Compound, Space group, System, Functional, Result
Mg2CdZnO4, Cm, +0.5% biaxial strain in the (001) plane, r2SCAN meta-GGA, lowest optical phonon at the zone centre (negative if imaginary) 76.00 cm⁻¹; mean electronic relative permittivity 3.654; long-wavelength refractive index (mean over directions) 1.912
rhombohedral La2NiSn, "R3m, #160", -, HSE06 hybrid DFT, lowest optical phonon at the zone centre (negative if imaginary) 80.28 cm⁻¹
monoclinic BaAgI2Br, "C2, #5", -, DFT (PBEsol), lowest optical phonon at the zone centre (negative if imaginary) 23.67 cm⁻¹; mean electronic relative permittivity 4.474; long-wavelength refractive index (mean over directions) 2.115
orthorhombic MoNi, "Pmma, #51", -, DFT (PBEsol), lowest optical phonon at the zone centre (negative if imaginary) 75.88 cm⁻¹